compound	symmetry	case	functional	result
Ca4NiO6	R-3c	-	DFT (r2SCAN)	lattice parameter a 9.093 Å; cell length c 11.07 Å
SbSe	P-3m1	-	r2SCAN+D3(BJ)	lattice parameter a 4.078 Å; cell length c 23.14 Å
Sr6IrRh	Amm2	-	DFT (r2SCAN)	lattice parameter a 9.994 Å; unit-cell edge length b 4.267 Å; cell length c 13.92 Å
Pd9CuBi2	P4/mmm	-	DFT (r2SCAN)	lattice parameter a 4.036 Å; cell length c 11.93 Å
La5Ag3	P4/mmm	Y_La defect (next to 8 Ag and 6 La), substitution level 1/20	DFT (r2SCAN)	lattice parameter a 3.796 Å; cell length c 16.60 Å; avg. dopant–NN distance (14 neighbors) 3.419 Å; relative change in volume per atom -0.116 %
V4MoPt5	P4/mmm	-	DFT (r2SCAN)	lattice parameter a 2.688 Å; cell length c 19.69 Å; ρ 14.88 g/cm3; average nearest-neighbor distance ⟨dNN⟩ 2.688 Å; smallest interatomic separation 2.688 Å
Ta13W3	Amm2	-	DFT (r2SCAN)	lattice parameter a 6.536 Å; unit-cell edge length b 9.258 Å; cell length c 9.300 Å
B11 TiAu	-	Cu_Au defect, substitution level 1/16	DFT (r2SCAN)	lattice parameter a 3.313 Å; cell length c 6.076 Å; avg. dopant–NN distance (14 neighbors) 2.948 Å; relative change in volume per atom -0.921 %
Sc4Ge3	I-43d	In substituting for Ge, 1 in 12	DFT (r2SCAN)	lattice parameter a 8.300 Å; avg. dopant–NN distance (8 neighbors) 2.958 Å; relative change in volume per atom 1.601 %
In3AlO6	P-6m2	N_O defect (next to 4 In), substitution level 1/18	DFT (r2SCAN)	lattice parameter a 3.424 Å; cell length c 12.10 Å; avg. dopant–NN distance (4 neighbors) 2.244 Å; relative change in volume per atom 0.652 %
In2Al2AsSb3	P1	-	DFT (r2SCAN)	lattice parameter a 4.402 Å; unit-cell edge length b 7.647 Å; cell length c 7.658 Å
In7P3AsSb3	Cm	Ge substituting for P (site 2 of 3), 1 in 9	DFT (r2SCAN)	lattice parameter a 7.598 Å; unit-cell edge length b 4.387 Å; cell length c 25.46 Å; avg. dopant–NN distance (4 neighbors) 2.630 Å; relative change in volume per atom 0.359 %